Compound & Space group & System & Method & Result \\
\hline
Mo2S3Se & #12 & - & PET-MAD-S 1.6+D3(BJ) (machine-learned potential) & volume 18.6 Å³ per atom \\
MnFe2Ni9 & #164 & +3% isotropic strain within the (0001) plane & GGA-PBE & net magnetic moment 1.24 μB per atom \\